With r2SCAN+rVV10, we obtain for PtTe(0001) with a Sn(101) overlayer an ideal work of separation of 0.670 J/m^2, a minimum distance across the interface d_min of 3.03 Å and a contact potential difference Φ(film) − Φ(substrate) of -0.634 eV.